Computed values

Q: What does PBEsol on r2SCAN geometries give for an additional iridium atom in the amorphous AlN matrix (mean over cells' lowest sites) (remark: not checked against measurements; a learned potential made the glass; charge or spin leaves the guest in some cells; inside a band)?
A: The (3+/2+) thermodynamic transition level above the valence band edge is -0.21 eV.

Task: estimate the HISS result for a Ge dangling bond back-bonded to three Ge atoms near the GeO2/Ge(001) interface (0.9 Å into the Ge from interface 1, total charge 0, reaction: Ge-Cl + H2O → Ge-OH + HCl) (remark: one path at one site in one model; the products have a lower arrangement; not checked against measurements).
Answer: barrier height for the reverse reaction 0.27 eV and ΔE_rxn 0.74 eV

Task: estimate the PBE0-D3(BJ)//ωB97X-D3(BJ) result for the gas-phase insertion pathway from SiCl(CH3)3 + SiHCl to CH3SiHClSiCl(CH3)CH3 (remark: the same calculation in ωB97M-V missed its lab check on activation energies).
Answer: ΔH‡(298 K) relative to separated reactants on the singlet surface 39.0 kJ mol⁻¹

Q: What does RPBE on r2SCAN geometries give for vacancy-assisted gallium migration in hexagonal tantalum silicide TaSi2 in P6222, No. 180 (on Si's site, paired with a vacancy of Si) (remark: not checked against measurements)?
A: The Eb(solute–vacancy), with Eb > 0 for attraction is 0.01 eV.

Q: What does DFT-LDA give for wurtzite-type ZnS with cadmium substituted on 16.7% of the cation sites (stress-free, one quasi-random Zn40Cd8S48 cell, single domain) (remark: not checked against measurements)?
A: The piezoelectric coefficient e33 is 0.25 C m⁻², the piezoelectric coefficient e31 is -0.19 C m⁻², the piezoelectric coefficient e15 is -0.13 C m⁻² and the effective piezoelectric stress coefficient e31,f of a clamped film is -0.27 C m⁻².

Q: What does r2SCAN meta-GGA give for Ar trapped at a vacancy of Ir in IrSi in Pnma (Ar next to 1 Ir and 5 Si, host Si displaced off the lattice sites)?
A: The q_Bader(Ar) is -0.11 e and the Ar Bader volume is 15.6 Å3.

Task: estimate the r2SCAN+rVV10 result for the reaction N-H* + Ti(OiPr)4 → N-Ti(OiPr)3* + iPrOH (first ligand exchange) on AlN(10-10) with every surface Al capped by one NH2 and every surface N by one H (0.93 nm² cell) (remark: not checked against measurements).
Answer: adsorption energy E_ads of the reactant (negative = exothermic) -1.19 eV, reaction energy with reactants and products at infinite separation -0.05 eV, ΔE_rxn (separated reactants → separated products, best site found) -0.29 eV, ΔE_rxn from separated reactants to products still adsorbed on the surface -0.66 eV and ΔE_des (gaseous product) 0.61 eV

Q: What does r2SCAN meta-GGA give for one additional O atom incorporated in an amorphous Ti47N33O20 matrix (mean over cells) (remark: not checked against measurements; the glass itself settled at a site, which makes this unsure; a cell of the glass isn't fully settled; a most stable site has a host atom moved to another place, and a lower one may have been missed; a learned potential made the glass)?
A: The zero-point correction to the solution energy at the most stable site (from triplet O2 gas) is 0.03 eV.

Task: estimate the RPBE//rev-vdW-DF2 result for the reaction Hf(CH3O)(MeCp)2(CH3)(NH2)* → Hf(CH3O)(MeCp)2(CH3)(NH)* + H* on Hf/N-terminated HfN(100) (remark: this method puts whole depositions too far uphill).
Answer: reaction energy relative to isolated adsorbed species, without coadsorbate interactions -0.44 eV

Task: estimate the r2SCAN+rVV10 result for initially bare Pd(111), after adsorbing 11.4 Cl per nm² (0.79 nm² cell) (remark: a rebuilt layer, which a real surface needn't reach; from a provisional projection; its electronic state is in doubt; r2SCAN+rVV10's magnetism here may be an artefact).
Answer: baseline mean ICOHP per surviving Pd–Pd back bond, prior to modification, surface Pd that goes on to bond 1 added Cl -0.90 eV and mean ICOHP of the intact Pd–Pd back bonds after modification, for surface Pd bonded to 1 added Cl -0.87 eV

Q: What does r2SCAN on r2SCAN+rVV10 geometries give for a C atom (in C8H10O2Ru; bonded to 3 C and Ru; one of 2 alike) of the adsorbed product of the step Ru(dmbd)(CO)3 → Ru(dmbd)(CO)2* + CO (dmbd = 2,3-dimethylbutadiene) on hydroxylated m-HfO2(-111) slab with 2.3 singly coordinated and 2.3 bridge-bonded OH groups per nm² of surface (coverage 0.76 per nm²) (remark: the product may have lower forms)?
A: The Bader atomic charge q(C) in the electronic ground state is -0.10 e, the Bader charge of C with the core hole (hole charge included) is -1.19 e and the gain in QTAIM electron population of the adsorbate due to the core hole (exaggerates the charge transfer) is 0.12.

Task: estimate the ωB97M(2) with measured sublimation enthalpies and rev-vdW-DF2's formation energy of the solid result for the reaction Ti(N(CH3)2)4(g) + 3 AlH3(N(CH3)3)(g) → Al3Ti(s) + 3 N(CH3)3(g) + 4 CH3NCH2(g) + 13/2 H2(g) (remark: the same calculation in ωB97M-V missed its lab check).
Answer: ΔH(298 K) of reaction 4.70 eV

Q: What does r2SCAN ΔSCF give for a Zn atom (neighbours O at 1.96, 1.99, 2.04 and 2.04 Å; nearest metal Ga at 2.66 Å; 2.51 Å from the defect) at interstitial H (charge +1; as a hydroxyl; nearest metals Ga at 2.3 Å, Ga at 2.4 Å, Zn at 2.5 Å, Zn at 2.6 Å and Ga at 3.1 Å) in amorphous 1:4:1 indium-gallium-zinc oxide (remark: not checked against measurements; a learned potential made the glass; without the cell's charged background, about 0.2 eV higher per unit of positive charge)?
A: The Zn 2p XPS binding energy shift vs. the mean over Zn atoms in the defect-free film is 0.03 eV.

Task: estimate the RPBE result for Ta at the Σ3 (112) coherent twin (symmetric tilt about [1-10]) in bcc W (1.36 solute atoms per nm²) (remark: the same calculation in r2SCAN missed its lab check; the solute's site lies off the boundary plane).
Answer: min. E_seg, E(most stable segregation site) − E(most stable site in bulk W) 0.03 eV

Task: estimate the rev-vdW-DF2 result for the band of the symmetric Si-O stretch of O bonded to two Si (mixed with the Si-C stretch of CH2 bonded to C and Si; the lower in wavenumber of 2 such; one mode per cell) at the reacting site after the step O-H* + O-Si(nPr)Cl2* → (O)2Si(nPr)Cl* + HCl (earlier: Si(nPr)Cl3 binds at O-H and loses Cl as HCl) on amorphous SiO2 with 4.1 OH per nm² (1.5 nm² cell) (remark: such values missed their lab check in r2SCAN+rVV10; one small patch, and a learned potential made the glass; the product may have lower forms; less sure, as it couples to atoms that were held).
Answer: harmonic vibrational frequency 676 cm-1

Task: estimate the binary-encounter-Bethe (BEB) theory on G0W0 levels//ωB97X-D3(BJ) result for gaseous AlMe3(CO) (name: carbonyltrimethylaluminium) (remark: not checked against measurements).
Answer: electron-impact TICS at 10 eV 0.0597 Å², electron-impact TICS at 12 eV 0.674 Å², electron-impact TICS at 15 eV 2.46 Å², electron-impact TICS at 20 eV 6.14 Å², electron-impact TICS at 30 eV 11.5 Å² and electron-impact TICS at 50 eV 15.5 Å²

Q: What does transition-state theory on PBEsol with r2SCAN+rVV10's prefactor give for a single Ag adatom on monolayer MoSe2 (remark: the same calculation in r2SCAN+rVV10 missed its lab check on barriers)?
A: The hopping rate per path in the easiest direction at 25 °C is 3.5e+10 s⁻¹.

Task: estimate the r2SCAN on r2SCAN+rVV10 geometries result for a surface N atom (bonded to 2 H and Si, and to Si of the adsorbate; donating an H bond to N; 0.1 Å below the adsorbate-free surface's top heavy atom) beside intact adsorbed SiH2I2 on Si(100)-(2×1), with one NH2 and one H on each dimer, and every NH2 on the same side of the row (coverage 0.85 per nm²) (remark: at best metastable, as a reacted form is lower).
Answer: Bader atomic charge q(N) in the electronic ground state -1.72 e and Bader charge of N with the core hole (hole charge included) -1.49 e

Task: estimate the r2SCAN meta-GGA result for N substituting for O near the a-HfO2/a-InGa3Zn2O8 interface (5.5 Å into the amorphous HfO2 from interface 1, at a site bonded to 4 Hf) (remark: one site in one model; a metastable level in HSE06; the same calculation in HSE06 missed its lab check).
Answer: 0/-1 CTL referenced to the VBM of amorphous InGa3Zn2O8 1.67 eV

Task: estimate the r2SCAN meta-GGA result for an extra C atom in amorphous Ti35Al15N50 (mean over cells, at the highest saddle of the easiest endless path) (remark: a learned potential made the glass).
Answer: closest host-atom distance from C 1.71 angstrom and CN of C 5

Task: estimate the PBEsol on r2SCAN geometries result for a zinc dopant on a nitrogen site in tetragonal tantalum nitride Ta4N5 in I4/m, No. 87 (the lowest of the inequivalent sites) (remark: not checked against measurements).
Answer: E_sol(Zn) vs. bulk Zn and N2 4.02 eV

Q: What does PBEsol on HSE06 geometries give for the beryllium-aluminum pair (Be_Ga–Al_Ga) in beta-Ga2O3 (charge 0, spin 1/2, on the Ga site with 4 O at a mean 1.84 Å and the Ga site with 6 O at a mean 2.00 Å, about C1 symmetry, nucleus: Al with 6 O at 1.88 to 2.00 Å, part of the defect, 4.68 Å from the atom with the most spin)?
A: The ²⁷Al quadrupolar coupling constant is 2.23 MHz and the net spin within the atom's Voronoi cell is 0.000 electrons.

Q: What does DFT (PBEsol) give for the band of the bend of GeH bonded to Ge and two Si (2 modes per cell) at the reacting site after the step O-H* + SiMe3(NMe2) → O-SiMe3* + HNMe2 on Si0.5Ge0.5(100), with OH on each dimer's Si and H on its Ge, on alternate sides of the row (1.2 nm² cell) (remark: not checked against measurements; one random arrangement of the alloy; the product may have lower forms)?
A: The IR intensity per cell with the field normal to the surface is 0.4 km/mol.

Q: What does rev-vdW-DF2 give for an ordered monolayer of the thiol C6H5F9S (R-SH → RS* + H*, R = 1H,1H,2H,2H-perfluorohexyl, H* on a surface anion) on bare anatase TiO2(101) (3.45 molecules per nm², 2 per cell) (remark: not checked against measurements; protons moved, so the layer isn't quite the equation's product)?
A: The monolayer formation energy per molecule from the uncoated substrate and the vapor (negative values favorable) is -1.21 eV and the monolayer formation energy per unit area from the uncoated surface and the gas (negative if favourable) is -4.2 eV/nm².